{"formula": "Ti2N", "sg": "P42/mnm", "case": "dissolved Sc, rich limits set by the pure elements or spontaneous vacancies, ignoring other compounds", "xc": "r²SCAN", "remark": "this method missed its lab check", "Ti-rich equilibrium activation enthalpy of diffusion via V_Ti, with its most stable site as the zero of energy [eV]": 6.19, "equilibrium E_a for Ti-vacancy-assisted diffusion from the ground-state site, N-rich [eV]": 3.98}
{"formula": "TiB2", "sg": "P6/mmm", "case": "dissolved V, rich limits set by the pure elements or spontaneous vacancies, ignoring other compounds", "xc": "optB86b-vdW on r2SCAN geometries", "remark": "the same calculation in r2SCAN missed its lab check; may not be converged with the cell's size; this route is in doubt", "Ti-rich equilibrium activation enthalpy of diffusion via V_Ti, with its most stable site as the zero of energy [eV]": 11.12, "equilibrium E_a for Ti-vacancy-assisted diffusion from the ground-state site, B-rich [eV]": 7.83}